AlFe6Ge in P4/mmm (elements: metals) was studied in r²SCAN, where its minimum anti-site pair energy equals -0.06 eV.
Within r2SCAN+D4, Hf3Te2 in I4/mmm is found to have a ρ of 10.43 g/cm³, a decomposition energy (negative if stable) of -35 meV atom⁻¹ and a density of states at the Fermi energy of 0.37 per eV per atom.
Within DD-RSH-CAM with spin-orbit coupling, arsenopyrite-type RuSSb is found to have a calculated DD-RSH-CAM Eg(min. direct) − Eg(fundamental) of 0.19 eV.
Within r2SCANh, HgMg15O40W8 in Cm is found to have a magnetic moment of 0.00 μB/atom.
Within r²SCAN, the (10-17) CCeNTh surface in R3m is found to have a surface formation energy of 1.06 J m-2.
Interstitial C in CdI2-type SiS2 in P-3m1 was studied in the study of a defect (r2SCAN+rVV10, against HSE06's band edges), where its defect formation enthalpy at mid-gap EF under the growth conditions most favourable to the defect equals 2.46 eV and its interstitial E_f at EF = Eg/2 (elemental chemical potential) equals 2.46 eV.
As2La3Se in Immm was studied in r2SCAN+rVV10, where its shear modulus G equals 43 GPa and its modulus of elasticity equals 109 GPa.
Within r2SCAN+rVV10, the (0001) Bi10Se3 surface in R-3m is found to have a surface formation energy of 0.26 J m-2.
the (331) MgRh2Si surface in Fm-3m was studied in r²SCAN, where its surface formation energy equals 1.64 J m-2.
Within r²SCAN, Cr5O14Sr5 in R-3m is found to have a shear modulus G of 70 GPa and a modulus of elasticity of 179 GPa.
Within r2SCAN+rVV10, CaAl2Si2-type As2BaMg2 is found to have an Eb (hydrogenic donor) of 41.8 meV, a hydrogenic donor radius of 11.7 Å and a static dielectric constant for point-charge screening of 14.1.
Within r²SCAN, Cl8LiNb3 in Cmce is found to have a ρ of 3.27 g/cm³, a decomposition energy (negative if stable) of -2 meV atom⁻¹ and an E_coh of 4.24 eV per atom.
alpha-copper indium diselenide was studied in HSE, where its formation energy equals -0.59 eV per atom. Experiment gives CuInSe2 (I-42d) a formation enthalpy of -200 kJ/mol.
Within r2SCANh, Mg16Ga8AsP7N32 in Cm is found to have a volume per atom of 11.0 Å³ per atom.
UAl3 in Pm-3m was studied in r²SCAN, where its compression modulus equals 88 GPa.
CuF4Sr in I4/mcm was studied in r²SCAN, where its calculated band gap Eg equals 2.51 eV.